## SnS₂ (tin disulfide) [I4₁/amd], substitutional Ge on the S site (GeS), 1 out of 16
DD-RSH-CAM results
largest spin moment on one atom: 0.000 μB